{"compound": "double perovskite Ca2FeWO6", "space_group": "P2_1/c, #14", "system": "neutral vacancy on the Fe sublattice, iron-rich environment", "method": "r2SCAN+U", "E_form [eV]": 1.61}
{"compound": "Y3RhIn5", "space_group": "P-62m, #189", "system": "neutral vacancy on the Y sublattice, yttrium-rich environment", "method": "r2SCAN", "E_form [eV]": 3.57}